Calculated properties

aqueous [Mo(SO4)(H2O)5]⁺, octahedral, quartet, ligand bound by 1 sulfuryl O; ligand, in any protonation state: sulfate
functional: ωB97M-V/SMD//B3LYP-D4 with 12 explicit outer waters
total charge on the outer waters from IAO population analysis: 0.54 e

aqueous [Au(C2HO4)(H2O)], linear, singlet, ligand bound by 1 carboxyl O, protonated at carboxyl O; ligand, in any protonation state: oxalate
functional: ωB97M-V/SMD//B3LYP-D4 with 12 explicit outer waters
total charge on the outer waters from IAO population analysis: 0.13 e

[Ag(C2H7NO)2]⁺ dissolved in water, T-shaped, singlet, ligand bound by 1 alcohol OH and 2 amine N, protonated at alcohol O and coordinated alcohol O; ligand, in any protonation state: ethanolamine
functional: ωB97M-V/SMD//B3LYP-D4 with 12 explicit outer waters
total charge on the outer waters from IAO population analysis: 0.03 e

aqueous [Cu(C2H3O2)3]²⁻, T-shaped, singlet, ligand bound by 3 carboxyl O; ligand, in any protonation state: acetate
functional: ωB97M-V/SMD//B3LYP-D4 with 12 explicit outer waters
total charge on the outer waters from IAO population analysis: -0.68 e

[Ba(C2H3O2)(H2O)8]⁺ dissolved in water, tricapped trigonal prismatic, singlet, ligand bound by 1 carboxyl O; ligand, in any protonation state: acetate
functional: ωB97M-V/SMD//B3LYP-D4 with 12 explicit outer waters
total charge on the outer waters from IAO population analysis: 0.23 e

[Sn(C3H3O4)(H2O)3]⁺ dissolved in water, seesaw, singlet, ligand bound by 1 carboxyl O, protonated at carboxyl O; ligand, in any protonation state: malonate
functional: ωB97M-V/SMD//B3LYP-D4 with 12 explicit outer waters
total charge on the outer waters from IAO population analysis: 0.26 e

aqueous [Sr(SO4)(OH)(H2O)5]⁻ ion, dodecahedral, singlet, ligand bound by 2 sulfuryl O; ligand, in any protonation state: sulfate
functional: ωB97M-V/SMD//B3LYP-D4 with 12 explicit outer waters
total charge on the outer waters from IAO population analysis: -0.27 e

[Hf(C6H4NO2)(OH)3(H2O)2](aq), capped octahedral, singlet, ligand bound by 1 carboxyl O and 1 ring N; ligand, in any protonation state: picolinate
functional: ωB97M-V/SMD//B3LYP-D4 with 12 explicit outer waters
total charge on the outer waters from IAO population analysis: -0.14 e

aqueous [Sn(C2H3O2)(OH)4(H2O)]⁻ ion, octahedral, singlet, ligand bound by 1 carboxyl O; ligand, in any protonation state: acetate
functional: ωB97M-V/SMD//B3LYP-D4 with 12 explicit outer waters
total charge on the outer waters from IAO population analysis: -0.36 e

[Sc(C6H6O7)(H2O)4]⁺ dissolved in water, pentagonal bipyramidal, singlet, ligand bound by 1 alcohol OH and 2 carboxyl O, protonated at carboxyl O and coordinated alcohol O; ligand, in any protonation state: citrate
functional: ωB97M-V/SMD//B3LYP-D4 with 12 explicit outer waters
total charge on the outer waters from IAO population analysis: 0.55 e

[Co(C3H4N2)2(OH)(H2O)2]⁺ dissolved in water, trigonal bipyramidal, quartet, ligand bound by 2 ring N, protonated at ring N ×2; ligand, in any protonation state: imidazole
functional: ωB97M-V/SMD//B3LYP-D4 with 12 explicit outer waters
total charge on the outer waters from IAO population analysis: 0.07 e

aqueous [Ag(SO4)2(H2O)]³⁻, T-shaped, singlet, ligand bound by 2 sulfuryl O; ligand, in any protonation state: sulfate
functional: ωB97M-V/SMD//B3LYP-D4 with 12 explicit outer waters
total charge on the outer waters from IAO population analysis: -0.64 e